DFT results

## ZrInSeS [R3m]
PBEsol results
C13: 16.62 GPa
C33: 66.26 GPa
C44: 14.53 GPa
free-carrier plasma energy averaged over all directions: 3.649 eV
Drude plasma frequency for light polarized in the basal plane: 4.138 eV
ω_p ∥ c: 2.385 eV

## Li4Br2IClF4 [Amm2, orthorhombic]
DD-PBE0 results
calculated electronic band gap: 3.79 eV

## K4ZnNiSe4 [C2/m, monoclinic]
LDA+U results
remark: doubtful: the gap is so narrow that the bands may be inverted
conduction-band effective mass: 0.69 m_e

## Rb5CuSbAs [R3m, rhombohedral]
r2SCAN results
conduction-band effective mass: 0.22 m_e

## CsTaOBr2Cl2 [C2, monoclinic]
LDA results
calculated electronic band gap: 2.28 eV

## SnBi4Se7 [P-3m1]
r2SCAN+rVV10 results
calculated density: 7.283 g/cc
mean NN distance: 2.903 Å
lattice constant a: 4.157 Å
c: 22.96 Å
mean distance d_avg of the 6 nearest atoms from the Bi site: 2.970 Å
observed: SnBi4Se7 (trigonal): density = 7.324 g/cm³ (calculated from X-ray cell)

## Mg2CdS3 [Cc, monoclinic]
DD-r2SCANH results
calculated electronic band gap: 4.50 eV

## Ge3Si4 [R3m, rhombohedral]
HSE12s results
calculated minimum direct band gap: 1.524 eV